iridium (Fm-3m, #225), (111) biaxial tension, equal in-plane strains, zero out-of-plane normal stress / DFT-PBEsol (remark: past the first instability in r2SCAN) / mean in-plane true stress (at 8% biaxial strain): 41.0 GPa / mean in-plane true stress (at 10% biaxial strain): 44.7 GPa / mean in-plane true stress (at 12% biaxial strain): 46.5 GPa / mean in-plane true stress (at 13% biaxial strain): 46.6 GPa / mean in-plane true stress (at 14% biaxial strain): 46.5 GPa / mean in-plane true stress (at 16% biaxial strain): 44.7 GPa
titanium disilicide (Fddd, #70), C54 structure, axes b < a < c, in biaxial tension in (001), equal strains in the plane, free along its normal / DFT-PBEsol / mean in-plane true stress (at 12% biaxial strain): 21.0 GPa / mean in-plane true stress (at 14% biaxial strain): 21.9 GPa / mean in-plane true stress (at 16% biaxial strain): 22.4 GPa / mean in-plane true stress (at 18% biaxial strain): 22.5 GPa / mean in-plane true stress (at 20% biaxial strain): 22.4 GPa / mean in-plane true stress (at 22% biaxial strain): 22.1 GPa
trisilicon tetranitride (P63/m, #176), β-Si3N4 prototype, balanced biaxial tensile strain in (0001), Poisson relaxation allowed along the normal / DFT-PBEsol / mean in-plane true stress (at 0.8% biaxial strain): 4.34 GPa / mean in-plane true stress (at 2% biaxial strain): 10.6 GPa / mean in-plane true stress (at 4% biaxial strain): 20.0 GPa / mean in-plane true stress (at 6% biaxial strain): 28.0 GPa / mean in-plane true stress (at 8% biaxial strain): 34.6 GPa / mean in-plane true stress (at 10% biaxial strain): 39.6 GPa
elemental tantalum (Im-3m, #229), (110) biaxial tension, equal in-plane strains, zero out-of-plane normal stress / DFT-PBEsol (remark: past the first instability in r2SCAN) / mean in-plane true stress (at 8% biaxial strain): 13.7 GPa / mean in-plane true stress (at 10% biaxial strain): 15.6 GPa / mean in-plane true stress (at 12% biaxial strain): 16.2 GPa / mean in-plane true stress (at 13% biaxial strain): 15.9 GPa / mean in-plane true stress (at 14% biaxial strain): 15.2 GPa
aluminium (Fm-3m, #225), (110) biaxial tension, equal in-plane strains, zero out-of-plane normal stress / DFT-PBEsol / mean in-plane true stress (at 12% biaxial strain): 10.3 GPa
wolfram (Im-3m, #229), (110) biaxial tension, equal in-plane strains, zero out-of-plane normal stress / RPBE / mean in-plane true stress (at 0.8% biaxial strain): 4.03 GPa / mean in-plane true stress (at 2% biaxial strain): 9.41 GPa / mean in-plane true stress (at 4% biaxial strain): 16.7 GPa / mean in-plane true stress (at 6% biaxial strain): 22.2 GPa / mean in-plane true stress (at 8% biaxial strain): 25.8 GPa
titanium(III) nitride (Fm-3m, #225), (110) biaxial tension, equal in-plane strains, zero out-of-plane normal stress / RPBE (remark: past the first instability in r2SCAN) / mean in-plane true stress (at 22% biaxial strain): 53.2 GPa / mean in-plane true stress (at 24% biaxial strain): 53.2 GPa / mean in-plane true stress (at 26% biaxial strain): 52.5 GPa / mean in-plane true stress (at 28% biaxial strain): 51.7 GPa